First-principles data

Compound & Space group & System & Method & Remark & Ionization potential (IP) [eV] \\
\hline
tetragonal Sr$_{2}$SiO$_{3}$Cl$_{2}$(100) slab & I4/m, no. 87 & terminated by half a layer of Sr$_{4}$O$_{4}$Cl$_{2}$ over Si, from the bulk band edges & HSE06 & - & 6.63 \\
monoclinic CoMgP$_{4}$O$_{12}$(11$\bar{1}$) slab & C2/c, no. 15 & terminated by O (out of P$_{2}$O$_{2}$) over P, O, O, O and 2 O, from the bulk band edges & r2SCAN+U & - & 8.89 \\
cubic FeSi$_{64}$(110) slab & P$\bar{4}$3m, no. 215 & terminated by 16 Si over 16 Si and FeSi$_{16}$, from the bulk band edges & HSE06 & - & 5.22 \\
AgS2O6F2 & P21/c & (100) surface, ending in O over SOF, from the bulk band edges & HSE06 & - & 9.64 \\
tetragonal lutetium digermanate(100) slab & - & terminated by O over O, O and LuGeO, from the bulk band edges & HSE06 & - & 9.65 \\
(1 1 0) triclinic Na4CoO4 surface & P-1 & terminated by Na over O, from the bulk band edges & r2SCAN+U & - & 4.21 \\
Ruddlesden-Popper Zr$_{2}$Ba$_{3}$S$_{7}$(001) slab & I4/mmm, no. 139 & terminated by S over Ba, from the bulk band edges & r2SCAN+rVV10 & - & 4.46 \\
rhombohedral Cr$_{2}$ZnSrO$_{8}$(11$\bar{2}$12) slab & R$\bar{3}$, no. 148 & terminated by 2 O (out of Cr2ZnSrO8) over SrZnCr2O6 (out of Cr2ZnSrO8) and Cr2ZnSrO8, from the bulk band edges & HSE06 & - & 9.00 \\
(01-12) rhombohedral Ag3MnSc3S8 surface & R-3m & terminated by AgMnScS3 (out of AgMnScS4) over S, from the bulk band edges & r2SCAN & - & 5.45 \\
Ba2TeSe5 & Cm & (001) surface, ending in 2 Se over Ba, from the bulk band edges & r2SCAN+rVV10 & - & 4.64 \\
half-Heusler BiNiDy(100) slab & - & terminated by DyBi over Ni, from the bulk band edges & r2SCAN & 4f levels left out & 3.39 \\
Sn2TeSe6 & C2/m & (10-1) surface, ending in Se over half a plane of Se, Te, half a plane of Se and Sn, from the bulk band edges & HSE06 & - & 5.86 \\
rhombohedral As$_{2}$Se$_{2}$S(10$\bar{1}$7) slab & R$\bar{3}$m, no. 166 & terminated by Se over As, from the bulk band edges & r2SCAN+rVV10 & - & 5.26 \\
triclinic C$_{18}$H$_{12}$F$_{4}$MnN$_{2}$O$_{6}$(10$\bar{1}$) slab & P$\bar{1}$, no. 2 & terminated by H (out of CH) over HO$_{2}$F (out of CH$_{2}$O$_{2}$F), F (out of CNF), C and 2 C, from the bulk band edges & r2SCAN+rVV10 & - & 5.21 \\
triclinic PtAgF$_{6}$(10$\bar{1}$) slab & P$\bar{1}$, no. 2 & terminated by half a layer of F over F, from the bulk band edges & HSE06 & - & 9.32 \\
Cu2MgSiTe4 & I-42m & (001) surface, ending in half a plane of Cu over 2 Te, from the bulk band edges & r2SCAN+rVV10 & - & 4.70 \\